DFT results

Co3 Fe1 Pd3 in Imm2, no. 44 by PET-OMat-S (machine-learned potential) => average volume per atom 13.1 Å^3/atom
Al1 Ru1 Zr1 in Cmcm, no. 63 by PBEsol => average volume per atom 16.8 Å^3/atom
Cs2Li2ZrSe4 in C222, S substituting for Se, 1 in 16 by PBEsol => substitution energy -0.27 eV
Hf1 Mo1 O4 in Cmmm, no. 65, (100) face, slab thickness = 10.0 Å by r²SCAN+rVV10 (remark: doubtful: it includes the strain energy of another functional's geometry) => γ_surf 1.50 J m-2
Bi3 Sr2 in Pnna, no. 52 by HSEsol => DOS near EF (about ±0.4 eV) 0.265 states/eV per atom
Cu2 Pd5 Sb1 in I4/mmm, no. 139, (100) face, slab thickness = 6.1 Å by r²SCAN => DOS near EF (about ±0.2 eV) 0.482 states/eV per atom
Pd1 Pt1 Si2 in Pmn21, no. 31 by r²SCAN+rVV10+SOC => formation energy from the elements -0.60 eV/atom
Ni2 Pd1 Pt1 in R-3m, no. 166, (11-20) face, slab thickness = 4.0 Å by HSE06 => computed energy gap 0.00 eV
Rh3 Sn4 in R-3m, no. 166 by SevenNet-l3i5 (machine-learned potential) => formation energy from the elements -0.41 eV/atom
Cu3 In4 Ni5 in P2/m, no. 10, neutral V_Cu (next to 2 Cu, 4 In and 6 Ni), 24-atom supercell by PBEsol => DOS near EF (about ±0.4 eV) 0.526 states/eV per atom
ordered PbS0.375Se0.125Te0.5 in R-3m, no. 166, Li_Pb (next to 2 S, 1 Se and 3 Te), 1 of 16 replaced by AM05 => computed max. energy gap near EF 0.505 eV, computed ε(lowest unoccupied) − ε(highest occupied) 0.000 eV
Mg2SiGeO6 in C2/m by PBEsol => modulus of rigidity (Hill average) 95.56 GPa, isotropic Young's modulus in the Voigt–Reuss–Hill (VRH) scheme 246.3 GPa, Hill-averaged Poisson ratio 0.289, polycrystalline longitudinal elastic wave velocity vl 8.273 km s⁻¹, polycrystalline transverse sound velocity 4.509 km s⁻¹, elastic Debye temperature θD 729.0 K
sinoite (Si2N2O), Na_Si, 1 of 12 replaced by r²SCAN (remark: doubtful) => maximum local spin moment 0.575 Bohr magnetons
F3 Pd1 Tl1 in Pm-3m, no. 221, neutral V_Pd, 40-atom supercell by PBEsol => DOS near EF (about ±0.4 eV) 0.221 states/eV per atom
Fe1 Rb1 S2 in Immm, no. 71, Mn_Fe, 1 of 8 replaced by r²SCAN => total magnetization of the cell 1 Bohr magnetons, maximum local spin moment 3.331 Bohr magnetons
In2Al2AsSb3 in P1, neutral As-on-Sb antisite (next to 3 Al and 1 In), 32-atom cell by HSE06 => average outward movement of the atoms coordinating the defect site -0.143 Å, max. displacement of host atoms 0.154 Å
Ba1 Si2, (010) slab, approximately 8 Å thick by PBEsol => work function φ 3.47 eV
S4 Te1 Zr1, Sb_S (next to 2 Te and 1 Zr) in a sheet, 1 of 48 replaced by HSE12s => total magnetization of the cell 1 Bohr magnetons, maximum local spin moment 0.443 Bohr magnetons
ordered Cd0.75Hg0.25Se0.5S0.5 in Amm2, no. 38 by HSE06 => average volume per atom 27.4 Å^3/atom
Al3 Co1 Nb2, (10-10) slab, roughly 13 angstroms thick, using the ordered phase's crystallographic axes by PBEsol => DOS near EF (about ±0.2 eV) 0.638 states/eV per atom
Ce2 N2 Se1 in P-3m1, no. 164, (10-11) face, slab thickness = 12.1 Å by PBEsol => electron affinity χ 1.87 eV
ordered Mg0.5Hg0.5S in Pna21, no. 33, (010) face, slab thickness = 8.1 Å by PET-OMat-S (machine-learned potential) => γ_surf 0.30 J m-2
Al2 Rh1 Zr6 in P-62m, no. 189, neutral V_Al, 27-atom supercell by r²SCAN => DOS near EF (about ±0.4 eV) 1.028 states/eV per atom
Co7 Cu1 in Imm2, no. 44 by PBEsol (remark: without LO-TO splitting) => highest Γ-point phonon frequency 304 cm^-1
Ag3 Pt2 in P2/m, no. 10, neutral V_Ag (site 2 of 3), Pt-rich case, periodic cell with 30 atoms by TM (remark: doubtful: it includes the strain energy of another functional's geometry) => formation enthalpy 1.70 eV
Au2 Sc2 Zn3 in C2/m, no. 12, neutral Sc_Zn (6-fold site), 28-atom supercell by r²SCAN => DOS near EF (about ±0.4 eV) 0.494 states/eV per atom
Ba2Sr4MgIn in P4mm by LDA (remark: doubtful: it includes the strain energy of another functional's geometry) => formation energy referenced to the P4mm phases of BaSr2Mg and BaSr2In -9.454 meV per atom
CaAgZn4 in F-43m, Sc substituting for Ca, 1 in 4 by HSE06 (remark: doubtful) => substitution energy -0.19 eV
Lu1 Po1 in Fm-3m, no. 225, (110) face, slab thickness = 8.7 Å by HSE06 => work function φ 3.49 eV
Al2 As3 In1 in Cmc21, no. 36 by r²SCAN+rVV10 => average volume per atom 24.3 Å^3/atom
O7 Si2 Y2 in P43212, no. 96 by LDA => hole effective mass (harmonic mean over directions) 3.232 m₀
ferroelectric LiNbO3, neutral F_i, supercell size: 40 atoms, reference: pure elements by r²SCAN => formation enthalpy 0.25 eV